Simulation summary

At the r²SCAN+rVV10 level, ZrO2 with the monoclinic P21/c structure, Y acceptors on 6.25% of the cation sublattice, O-site vacancies (1.56%) providing charge compensation (in-plane lattice fixed to the polar phase's (001) plane at +3% biaxial strain, most stable orientation of this phase, one Zr30Y2O63 special quasirandom structure) shows a cell volume per cation of 36.06 Å3 and a (σxx + σyy)/2 with z along the plane normal, tensile positive of 3.7 GPa.
At the r²SCAN+rVV10 level, polar orthorhombic (Pca21) Hf0.5Zr0.5O2 with Al on 6.25% of the cation sites, Ce on 3.12% of the cation sites and compensating vacancies on 1.56% of the O sites (stress-free, one quasi-random Zr15Hf14Al2CeO63 cell) shows a cell volume per cation of 33.34 Å3 and an average anion off-centring along the polar direction, relative to the fluorite sites of 0.252 Å.
According to r²SCAN+rVV10, La-doped wurtzite Al0.83Sc0.17N with La on 4.17% of cation sites (zero pressure, single Al38Sc8La2N48 SQS realization, lowest switching path found with all atoms free to move independently, 48 f.u.) has a volume per cation site (TS) of 23.02 Å3, a c/a ratio at the transition state of 1.590 and a calculated bandgap energy (at the transition state) of 3.3 eV.
At the r²SCAN+rVV10 level, wurtzite Al0.67Sc0.33N with Ti on 2.08% of the cation sites and C on 2.08% of the anion sites (stress-free, one quasi-random Al31Sc16TiCN47 cell) shows a cell volume per cation of 23.10 Å3, a c-to-a ratio of 1.522 and a mean internal coordinate u of 0.3972.
According to r²SCAN+rVV10, polar o-Hf0.5Zr0.5O2 with 6.25% of the cations replaced by Gd and 1.56% of the O sites left vacant as compensation ((111) film, εxx = εyy = -1%, single SQS cell (Hf15Zr15Gd2O63), lowest unconstrained switching pathway found, 32 f.u. switched) (remark: 4f levels left out) has a volume per cation site (TS) of 33.64 Å3 and a calculated bandgap energy (at the transition state) of 4.1 eV.
At the r²SCAN+rVV10 level, B-doped wurtzite AlN with B on 4.17% of cation sites ((0001) film, εxx = εyy = +2%, single SQS cell (Al46B2N48), lowest unconstrained switching pathway found, 48 f.u. switched) shows a volume per cation site (TS) of 21.11 Å3, a c/a ratio at the transition state of 1.569 and a calculated bandgap energy (at the transition state) of 4.2 eV.
According to r²SCAN+rVV10, GaN:Zn,Si (25 and 25 cat%, respectively), layered hexagonal structure with the layers fixed flat (0 GPa, Ga24Zn12Si12N48 quasirandom supercell, single configuration) has a cell volume per cation of 21.27 Å3 and a c-to-a ratio of 1.426.
At the r²SCAN+rVV10 level, wurtzite AlN co-doped with 12.5% Mg and 12.5% Zr on the cation sublattice, with the dopants filling adjacent basal planes one after another (unstrained Al36Mg6Zr6N48 supercell) shows a cell volume per cation of 22.48 Å3, a c-to-a ratio of 1.616 and a mean internal coordinate u of 0.3799.
According to r²SCAN+rVV10, polar orthorhombic (Pca21) Hf0.5Zr0.5O2 with Ga on 6.25% of the cation sites and compensating vacancies on 1.56% of the O sites ((001) film at -2% biaxial strain, one quasi-random Hf15Zr15Ga2O63 cell, uniform polarization reversal with the polar and spacer layers swapping roles) has a volume per cation site (TS) of 32.43 Å3 and a calculated bandgap energy (at the transition state) of 4.1 eV.
At the r²SCAN+rVV10 level, Zn and Zr co-doped wurtzite AlN (8.33% and 8.33% of cation sites, respectively) (0 GPa, Al40Zn4Zr4N48 quasirandom supercell, single configuration) shows a cell volume per cation of 21.74 Å3, a c-to-a ratio of 1.584 and a mean internal coordinate u of 0.3852.
According to r²SCAN+rVV10, ZrO2 with the monoclinic P21/c structure, Mg acceptors on 6.25% of the cation sublattice, O-site vacancies (3.12%) providing charge compensation (in-plane lattice fixed to the polar phase's (001) plane at 0% biaxial strain, most stable orientation of this phase, one Zr30Mg2O62 special quasirandom structure) has a cell volume per cation of 34.78 Å3 and a (σxx + σyy)/2 with z along the plane normal, tensile positive of -0.6 GPa.
At the r²SCAN+rVV10 level, polar orthorhombic (Pca21) Hf0.5Zr0.5O2 with Er on 18.8% of the cation sites and compensating vacancies on 4.69% of the O sites (stress-free, one quasi-random Hf13Zr13Er6O61 cell) (remark: the polar phase is strongly distorted; a more distorted form of the stress-free polar phase is lower) shows a cell volume per cation of 34.30 Å3 and an average anion off-centring along the polar direction, relative to the fluorite sites of 0.205 Å.
According to r²SCAN+rVV10, wurtzite GaN with Sc on 33.3% of the cation sites ((0001) film at 0% biaxial strain, one quasi-random Ga32Sc16N48 cell, uniform polarization reversal through the layered hexagonal structure) has a volume per cation site (TS) of 22.76 Å3, a c/a ratio at the transition state of 1.464 and a calculated bandgap energy (at the transition state) of 2.5 eV.
At the r²SCAN+rVV10 level, zinc blende GaN with As on 8.33% of the anion sites (unstrained Ga48N44As4 supercell) shows a cell volume per cation of 24.04 Å3.
According to r²SCAN+rVV10, Gd- and F-doped o-ZrO2 (Pca2₁), Gd on 6.25% of cation sites and F on 3.12% of anion sites (0 GPa, Zr30Gd2O62F2 quasirandom supercell, single configuration) has a cell volume per cation of 34.42 Å3 and an average anion off-centring along the polar direction, relative to the fluorite sites of 0.279 Å.
At the r²SCAN+rVV10 level, wurtzite GaN with Zn on 8.33% of the cation sites and Ti on 8.33% of the cation sites ((0001) film at 0% biaxial strain, one quasi-random Ga40Zn4Ti4N48 cell) shows a cell volume per cation of 22.88 Å3, a c-to-a ratio of 1.619, a mean internal coordinate u of 0.3781 and a (σxx + σyy)/2 with z along the plane normal, tensile positive of 0.0 GPa.
According to r²SCAN+rVV10, FE o-phase HfO2 (Pca2_1) containing clusters of adjacent substitutional Al atoms (12.5% of cations) and compensating O vacancies (3.12% of O sites) (homogeneous switching, Pca2_1 → Pbcm → Pca2_1 with O crossing the cation planes, stress-free Hf28Al4O62 cell) has a volume per cation site (TS) of 31.70 Å3 and a calculated bandgap energy (at the transition state) of 4.1 eV.
At the r²SCAN+rVV10 level, rock salt-type AlN:Li,V (4.17% Li, 4.17% V, relative to all cations) (0 GPa, Al44Li2V2N48 quasirandom supercell, single configuration) shows a cell volume per cation of 16.55 Å3.
According to r²SCAN+rVV10, Y/Nb co-substituted Pca2₁ HfO2 (Y on 6.25% of cation sites, Nb on 6.25% of cation sites) ((001) thin film under 0% biaxial strain, one quasirandom Hf28Y2Nb2O64 supercell) has a cell volume per cation of 33.32 Å3, an average anion off-centring along the polar direction, relative to the fluorite sites of 0.285 Å and a (σxx + σyy)/2 with z along the plane normal, tensile positive of 0.0 GPa.
According to r²SCAN+rVV10, rock salt-type GaN:Li,Nb (12.5% Li, 12.5% Nb, relative to all cations) (0 GPa, Ga36Li6Nb6N48 quasirandom supercell, single configuration) has a cell volume per cation of 19.26 Å3.
At the r²SCAN+rVV10 level, Y-doped wurtzite Al0.67Sc0.33N with Y on 2.08% of cation sites (0 GPa, Al31Sc16YN48 quasirandom supercell, single configuration) shows a cell volume per cation of 23.26 Å3, a c-to-a ratio of 1.526 and a mean internal coordinate u of 0.3962.
At the r²SCAN+rVV10 level, P42/nmc tetragonal HfO2, Sr on 6.25% of cation sites, compensating O vacancies on 3.12% of O sites (in-plane lattice fixed to the polar phase's (111) plane at -2% biaxial strain, most stable orientation of this phase, one Hf30Sr2O62 special quasirandom structure) (remark: the tetragonal cell is distorted, and is tetragonal only on average) shows a cell volume per cation of 33.29 Å3 and a (σxx + σyy)/2 with z along the plane normal, tensile positive of -3.5 GPa.
According to r²SCAN+rVV10, polar o-HfO2 with 6.25% of the cations replaced by Ce ((111)-oriented film at -1% epitaxial strain, biaxial, one Hf30Ce2O64 special quasirandom structure, uniform switching in which polar layers become spacers and vice versa) (remark: another path to the same state is lower) has a volume per cation site (TS) of 34.59 Å3 and a calculated bandgap energy (at the transition state) of 2.5 eV.
At the r²SCAN+rVV10 level, In/Nb co-substituted Pca2₁ HfO2 (In on 12.5% of cation sites, Nb on 12.5% of cation sites) (zero external stress, single Hf24In4Nb4O64 SQS cell, concerted ferroelectric switching via tetragonal geometry) (remark: the tetragonal structure is no minimum here, so the path may pass by others) shows a volume per cation site (TS) of 33.36 Å3 and a calculated bandgap energy (at the transition state) of 3.6 eV.
At the r²SCAN+rVV10 level, antipolar orthorhombic HfO2 (Pbca) with 6.25% of the cations replaced by Ta and 3.12% of the anions by N (0 GPa, Hf30Ta2O62N2 quasirandom supercell, single configuration) shows a cell volume per cation of 32.78 Å3.
At the r²SCAN+rVV10 level, polar o-Hf0.5Zr0.5O2 with 3.12% of the cations replaced by C (0 GPa, Zr16Hf15CO64 quasirandom supercell, single configuration) shows a cell volume per cation of 33.55 Å3 and an average anion off-centring along the polar direction, relative to the fluorite sites of 0.274 Å.
According to r²SCAN+rVV10, orthorhombic antipolar HfO2 (space group No. 61, Pbca) containing titanium on 9.38% of its cation sites (0 GPa, Hf29Ti3O64 quasirandom supercell, single configuration) has a cell volume per cation of 32.40 Å3.
At the r²SCAN+rVV10 level, ZrO2 with the monoclinic P21/c structure, Er acceptors on 6.25% of the cation sublattice, O-site vacancies (1.56%) providing charge compensation (in-plane lattice fixed to the polar phase's (001) plane at 0% biaxial strain, most stable orientation of this phase, one Zr30Er2O63 special quasirandom structure) shows a cell volume per cation of 35.16 Å3 and a (σxx + σyy)/2 with z along the plane normal, tensile positive of -1.2 GPa.
According to r²SCAN+rVV10, polar orthorhombic (Pca21) ZrO2 with Al on 3.12% of the cation sites, Y on 3.12% of the cation sites and compensating vacancies on 1.56% of the O sites (stress-free, one quasi-random Zr30AlYO63 cell, uniform polarization reversal through the tetragonal structure) has a volume per cation site (TS) of 34.05 Å3 and a calculated bandgap energy (at the transition state) of 4.3 eV.
At the r²SCAN+rVV10 level, ZrO2 with the monoclinic P21/c structure, In acceptors on 6.25% of the cation sublattice, O-site vacancies (1.56%) providing charge compensation (in-plane lattice fixed to the polar phase's (001) plane at +2% biaxial strain, most stable orientation of this phase, one Zr30In2O63 special quasirandom structure) shows a cell volume per cation of 35.36 Å3 and a (σxx + σyy)/2 with z along the plane normal, tensile positive of 0.1 GPa.
According to r²SCAN+rVV10, polar o-HfO2 with 6.25% of the cations replaced by Ca and 3.12% of the O sites left vacant as compensation (zero pressure, single Hf30Ca2O62 SQS realization, lowest switching path found with all atoms free to move independently, 32 f.u.) has a volume per cation site (TS) of 33.14 Å3 and a calculated bandgap energy (at the transition state) of 4.1 eV.
According to r²SCAN+rVV10, Lu-doped wurtzite Al0.83Sc0.17N with Lu on 4.17% of cation sites (zero stress, single Al38Sc8Lu2N48 SQS, homogeneous polarization switching via the nonpolar h-BN-like phase) has a volume per cation site (TS) of 21.21 Å3, a c/a ratio at the transition state of 1.284 and a calculated bandgap energy (at the transition state) of 2.5 eV.